Calculated properties

monoclinic BaSi₄O₉ (C2), on the lattice of PbSi4O9; DFT-HSE06; computed Eg^dir 6.520 eV
hexagonal Nb₂MoAlC₂ (P6₃mc); PET-OMAD-S (machine-learned potential); atomic volume 13 Å^3/atom
hexagonal ScHfN (P6̄m2); HSE12s; atomic volume 15 Å^3/atom
Ti3ZnAlIn (I4/mmm); OFR2; electronic density of states near the Fermi level (within about 0.4 eV) 0.880 states/eV per atom; E_mix (ref. Ti₃ZnAl₂ and Ti₃ZnIn₂, both P4/mmm) 11.36 meV atom⁻¹